C12H8Cl2N4Pd (P21/c) by r2SCAN+rVV10 => H 1s electron count per atom (filled states) 0.6, DOS-weighted average of E − E_VBM over occupied H 1s states -6.53 eV, Cl 3p electron count per atom (filled states) 5.5, DOS-weighted average of E − E_VBM over occupied Cl 3p states -2.12 eV
Cu2S (Pn-3m, No. 224) by r²SCAN => Cu 3d electron count per atom (filled states) 9.7, DOS-weighted average of E − E_VBM over occupied Cu 3d states -1.55 eV, S 3p electron count per atom (filled states) 5.0, DOS-weighted average of E − E_VBM over occupied S 3p states -4.03 eV
Y3Mg3Ag2Ga (P-62m, No. 189) by r²SCAN => Ga 4p electron count per atom (filled states) 3.4, gallium 4p band centre (filled states only, Fermi level at zero) -2.07 eV
GaSn (Pm-3m, No. 221) by r²SCAN => Ga 4s electron count per atom (filled states) 1.5, gallium 4s band centre (filled states only, Fermi level at zero) -5.05 eV, Ga 4p electron count per atom (filled states) 1.7, gallium 4p band centre (filled states only, Fermi level at zero) -4.23 eV, Sn 5s electron count per atom (filled states) 1.5, tin 5s band centre (filled states only, Fermi level at zero) -6.46 eV
Cu3Si (Pm-3m) by r²SCAN => Cu 3d electron count per atom (filled states) 9.7, copper 3d band centre (filled states only, Fermi level at zero) -3.72 eV, Si 3p electron count per atom (filled states) 3.4, silicon 3p band centre (filled states only, Fermi level at zero) -4.50 eV
SeBr2Cl3F6 (C2/m, No. 12) by r2SCAN+rVV10 => F 2p electron count per atom (filled states) 5.3, fluorine 2p band centre (filled states only, Fermi level at zero) -5.91 eV
GaAsO4 (C2221, No. 20) by r²SCAN => Ga 4s electron count per atom (filled states) 0.5, DOS-weighted average of E − E_VBM over occupied Ga 4s states -6.04 eV, Ga 4p electron count per atom (filled states) 0.7, DOS-weighted average of E − E_VBM over occupied Ga 4p states -3.43 eV, As 4s electron count per atom (filled states) 0.5, DOS-weighted average of E − E_VBM over occupied As 4s states -8.17 eV
CsLaIn2Cl6 (R3, No. 146) by r2SCAN+rVV10 => Cs 5p electron count per atom (filled states) 6.0, DOS-weighted average of E − E_VBM over occupied Cs 5p states -7.26 eV, La 5d electron count per atom (filled states) 1.5, La 4f electron count per atom (filled states) 0.2, DOS-weighted average of E − E_VBM over occupied La 4f states -2.12 eV, In 5s electron count per atom (filled states) 1.9
YPdCuSn2 (I-4m2, No. 119) by r²SCAN => Sn 5s electron count per atom (filled states) 1.4, tin 5s band centre (filled states only, Fermi level at zero) -8.04 eV, Sn 5p electron count per atom (filled states) 3.0, tin 5p band centre (filled states only, Fermi level at zero) -3.13 eV
SrCa4Au2 (P21/m) by r²SCAN => Au 5d electron count per atom (filled states) 9.9, gold 5d band centre (filled states only, Fermi level at zero) -4.81 eV
Y6Ag16Al7 (Fm-3m, No. 225) by r²SCAN => Y 4d electron count per atom (filled states) 2.1, yttrium 4d band centre (filled states only, Fermi level at zero) -1.97 eV, Ag 4d electron count per atom (filled states) 9.8, silver 4d band centre (filled states only, Fermi level at zero) -5.34 eV, Al 3p electron count per atom (filled states) 2.8, aluminum 3p band centre (filled states only, Fermi level at zero) -2.79 eV
ZnMn(SeO4)2 (I-4m2) by r2SCAN+U => Zn 3d electron count per atom (filled states) 10, DOS-weighted average of E − E_VBM over occupied Zn 3d states -4.89 eV, Mn 3d electron count per atom (filled states) 5.1, DOS-weighted average of E − E_VBM over occupied Mn 3d states -1.41 eV, Se 4p electron count per atom (filled states) 1.4, DOS-weighted average of E − E_VBM over occupied Se 4p states -6.20 eV
Mg2TiRh3 (P4/mmm, No. 123) by r²SCAN => Ti 3d electron count per atom (filled states) 2.7, titanium 3d band centre (filled states only, Fermi level at zero) -2.80 eV, Rh 4d electron count per atom (filled states) 8.6, rhodium 4d band centre (filled states only, Fermi level at zero) -2.49 eV
Ba2CaTaO6 (C2/m, No. 12) by r²SCAN => Ba 5p electron count per atom (filled states) 5.9, barium 5p band centre (filled states only, Fermi level at zero) -10.61 eV, Ta 5d electron count per atom (filled states) 2.4, tantalum 5d band centre (filled states only, Fermi level at zero) -3.05 eV, O 2p electron count per atom (filled states) 5.1, oxygen 2p band centre (filled states only, Fermi level at zero) -1.60 eV
Sr8RhPdAu2 (P2/m, No. 10) by r²SCAN => Rh 4d electron count per atom (filled states) 9.2, rhodium 4d band centre (filled states only, Fermi level at zero) -1.59 eV, Pd 4d electron count per atom (filled states) 9.8, palladium 4d band centre (filled states only, Fermi level at zero) -2.80 eV, Au 5d electron count per atom (filled states) 9.9, gold 5d band centre (filled states only, Fermi level at zero) -4.85 eV
C12H18S6 (R-3, No. 148) by r2SCAN+rVV10 => C 2p electron count per atom (filled states) 3.1, H 1s electron count per atom (filled states) 0.7, DOS-weighted average of E − E_VBM over occupied H 1s states -5.74 eV, S 3p electron count per atom (filled states) 4.3, DOS-weighted average of E − E_VBM over occupied S 3p states -2.54 eV